Computed values

The recoil ejection of SiCl3 from the surface of surface formed when 10.2 Cl atoms per nm² are added to clean Si(100) with p(2×2) dimer buckling (SiCl₃ with 1 Si-Si bond to the surface given 3.347 eV of translational energy straight out along the normal, its Si starting 1.03 Å under the highest atom, single run in a 1.18 nm² cell at 0 K) was studied in r2SCAN molecular dynamics, where its force pulling the SiCl3 back (at 23.68 fs) equals 1.83 eV/Å, its force pulling the SiCl3 back (at 55.48 fs) equals 2.02 eV/Å, its force pulling the SiCl3 back (at 91.25 fs) equals 1.74 eV/Å and its force pulling the SiCl3 back (at 158.82 fs) equals 0.33 eV/Å.